Q: What does PBE+D3 give for Bi2Sb6SeSTe10 in #6 (remark: doubtful: it includes the strain energy of another functional's geometry)?
A: The alloy formation enthalpy from the Cm parent compounds BiSb3SeTe5 and BiSb3STe5 is 1.415 meV per atom.